B₂GaInN₄ (space group P3m1)
functional: DFT (r2SCAN)
lowest optical-branch frequency at the BZ center (negative for an imaginary mode): 72.90 cm⁻¹